Simulation summary

| crystal | symmetry | measured | theory | calculated bandgap energy [eV] |
|---|---|---|---|---|
| 3R-S₂W | R3m, no. 160 | optical gap = 2.07 eV (3R) | DFT (PBE) | 1.04 |